Calculated properties

When a H interstitial defect neighboring C at the P position in InP (charge 0, atom: C with 1 H at 1.11 Å and 3 In at 2.22 Å, part of the defect) is calculated with HSE06 ΔSCF on r²SCAN geometries (remark: such values missed their lab check; one k-point can split like atoms by about 0.3 eV), the core-level C 1s binding-energy shift (relative to C on P's site at charge -1) is 0.38 eV.

When the reaction RuCp2 → C10H9Ru* + H* (dissociative adsorption) on bare Pt(111) surface (slab model with a 1.07 nm² lateral cell) is calculated with rev-vdW-DF2//r²SCAN+rVV10 (remark: r2SCAN+rVV10 missed its lab check on barriers; a barrierless path may exist; a higher saddle may lie on the way; a lower path may exist; its electronic state is in doubt; the saddle covers only a later part of the step; the saddle covers only part of the step), the reverse barrier is 0.38 eV.

When the reaction CH2CHCHN(CH2)CH2* → CH2NCH2* + CH2CHCH* on Si-terminated NiSi2(111) precovered with 7.8 O per nm² (1.15 nm² cell) is calculated with harmonic transition-state theory on RPBE//rev-vdW-DF2 (remark: the surface itself rearranges; the layer rearranges into a lower form than its reference; an adsorbed state may be short-lived; the layer has a lower arrangement that the search missed; counts from the reactant's rearranged layer; the search may have missed a lower arrangement of the layer; may include a further rebuilding of the surface), the log10 of the forward rate constant in s⁻¹ (200 °C) is -3.6, the log10 of the forward rate constant in s⁻¹ (300 °C) is -0.6 and the log10 of the forward rate constant in s⁻¹ (400 °C) is 1.5.

When Ba at the Hf position in m-HfO₂ is calculated with r2SCAN (remark: this charge state isn't settled), the displacement of the Ba atom from the lattice site (charge +2) is 0.71 Å and the displacement of the Ba atom from the lattice site (charge 0) is 0.53 Å.

We ran PBEsol ΔSCF on r²SCAN+rVV10 geometries on a Ta atom (bonded to 5 Cl, and to 2 N of the surface) of intact adsorbed TaCl5 on bare (101̄0) face of AlN (surface coverage 1.08 nm⁻²) (remark: not checked against measurements; partly dissociated, with a bond stretched by over 18%; at best metastable, as a reacted form is lower; less sure, as electrons probably drifted into a level that the hole pulls down; less sure for a transition metal in a compound) and found that its core-level Ta 4f7/2 binding-energy shift (relative to Ta bonded to 5 Cl in gaseous TaCl5) is -2.41 eV.

We ran LDA on tetragonal-phase ZrO₂ with space group P42/nmc (on a (011) polar-phase template at +2% epitaxial strain, each phase in its own minimum-energy orientation) (remark: not checked against measurements) and found that its shortest edge of the pseudocubic cell is 5.034 Å and its middle edge of the pseudocubic cell is 5.034 Å.

We ran RPBE//r²SCAN+rVV10 on the reaction HBr(g) → HBr(surface, split or whole) on initially bare β-Si3N4(10-10), after adsorbing 2.3 HBr per nm² (1.32 nm² cell) (remark: not checked against measurements; a rebuilt layer, which a real surface needn't reach) and found that its mean reaction energy (from zero up to this coverage) is -3.72 eV and its mean reaction energy (from 1.5 per nm² up to this coverage) is -3.82 eV.

We ran RPBE ΔSCF on r²SCAN+rVV10 geometries on a surface Mo atom (bonded to H and 10 Mo, and to C and Ru of the adsorbate; 0.1 Å above the adsorbate-free surface's top heavy atom) beside intact adsorbed (benzene)(1,3-cyclohexadiene)ruthenium on pristine Mo(110) (surface coverage 0.89 nm⁻²) (remark: its lab check passed, but had no case like this; partly dissociated, with a bond stretched by over 18%) and found that its core-level Mo 3d5/2 binding energy (from the Fermi level, calibrated to one measured line) is 227.77 eV and its core-level Mo 3d5/2 binding-energy shift (relative to the substrate's own line) is -0.12 eV.

When Sb at the Al position in MgAl₂O₄ spinel (atoms exchanged with reservoirs of the pure elements) is calculated with HSE06 (remark: not checked against measurements), the formation energy with Fermi level in mid gap is 7.14 eV, the most stable charge with Fermi level in mid gap is 2 e, the formation energy with Fermi level at valence band top (charge +2) is -0.04 eV, the formation energy with Fermi level at valence band top (charge 0) is 8.18 eV, the formation energy with Fermi level at valence band top (charge -2) is 20.39 eV and the formation energy with Fermi level at valence band top (charge -3) is 27.15 eV.

When gaseous MoCl(NCMe) (name: (acetonitrile)chloromolybdenum) is calculated with G0W0@ωB97X-D3(BJ)//ωB97X-D3(BJ) (remark: not checked against measurements; a ground state's spin is unsure), the binding energy of occupied level 13 (counted from the highest, with levels of like energy grouped) is 26.1 eV and the binding energy of occupied level 14 (counted from the highest, with levels of like energy grouped) is 30.1 eV.

When Ge at the Si position neighboring F at the C position in 4H-SiC (P6₃mc, No. 186) (4H polytype, charge +3, on the C site with 4 Si at 1.88 to 1.90 Å and the Si site with 4 C at 1.89 to 1.90 Å, atom: Ge with 3 C at 1.89 Å and 1 F at 2.36 Å, part of the defect) is calculated with r²SCAN ΔSCF (remark: such values missed their lab check), the core-level Ge 2p binding-energy shift (relative to Ge on Si's site at charge 0) is 2.04 eV, the initial-state part of the Ge 2p shift (relative to Ge on Si's site at charge 0) is 2.13 eV and the final-state (screening) part of the Ge 2p shift (relative to Ge on Si's site at charge 0) is -0.09 eV.

We ran r2SCAN on a Ga atom (bonded to 5 O; 3.97 Å from the defect) at an O vacancy holding one H (charge -1; as H on metal; the missing O was bonded to 3 In; nearest metals In at 1.8 Å, In at 2.3 Å, In at 2.5 Å, Zn at 2.9 Å and Ga at 3.0 Å) in amorphous oxide with a metal composition of In:Ga:Zn = 2:3:1 (remark: not checked against measurements; a learned potential made the glass; metals trap two of the electrons, and in HSE06 such forms are almost never as stable as charge +1; without the cell's charged background, about 0.2 eV higher per unit of positive charge; with the core hole its sign may differ) and found that its initial-state Ga 1s binding-energy shift (relative to its element's mean in the defect-free film) is -0.52 eV and its initial-state Ga 1s binding-energy shift (relative to the same atom without the defect) is 0.08 eV.

We ran rev-vdW-DF2 on the elementary step CH₃CH(CH₃)O* → CH₃C(CH₃)O* + H* at the Si/Ti-terminated (0001) surface of Ti₅Si₃ (remark: the program warned about an electronic state; the barrier may be too low, as DFT didn't follow the whole path) and found that its C-H distance in the transition state (breaking bond) is 1.74 Å, its magnitude of the transition state's imaginary frequency (rigid slab) is 349 cm-1, its net Bader charge on the adsorbate in the transition state is -1.24 e and its zero-point correction to the forward barrier is -0.18 eV.

We ran PBEsol ΔSCF on r²SCAN+rVV10 geometries on a C atom (bonded to H and 2 C; one of 4 alike) of intact adsorbed NiCp2 on (2×2)-O/Ru(0001) (0.25 ML, hcp hollow) (surface coverage 0.99 nm⁻²) (remark: its lab check passed, but had no case like this; partly dissociated, with a bond stretched by over 18%) and found that its core-level C 1s binding energy (from the Fermi level, calibrated to one measured line) is 283.40 eV.

We ran binary-encounter-Bethe (BEB) theory on Hartree-Fock orbitals with an ωB97M-V threshold on gaseous Al(NMe3) (name: (trimethylamine)aluminium) (remark: this method missed its lab check) and found that its peak total electron-impact ionization cross section is 15.9 Å².

We ran LAK on r²SCAN geometries on C-doped BP (F-43m, 6.25% of B sites substituted, 2.7×10²¹ cm⁻³) (neutral dopants arranged periodically, fixed undoped r2SCAN cell, without spin-orbit interaction) (remark: the same calculation in HSE06 missed its lab check) and found that its optical effective mass (undoped host with as many electrons in rigid bands) is 0.452 m_e and its unscreened plasma energy (undoped host with as many electrons in rigid bands) is 2.86 eV.